Computed values

1. Hf2Zr3O10 in I4/mmm, +2% biaxial strain in the (001) plane: PET-OMAD-S (machine-learned potential) energy relative to the unstrained structure 15.68 meV/atom, avg. in-plane stress (+ = tension) 11.22 GPa
2. Ba2Mn2OSe2F2 in I4/mmm, spins alternating (101) planes: r²SCAN magnetic moment per atom 0.00 μB/atom
3. Cd5HgS6 in P3m1: GGA-PBEsol cell volume per atom 24.8 Å³/atom
4. Ba2LaNbO6 in C2/m, -1.5% uniaxial strain along [001]: HSE06@PBE calculated direct band gap 5.092 eV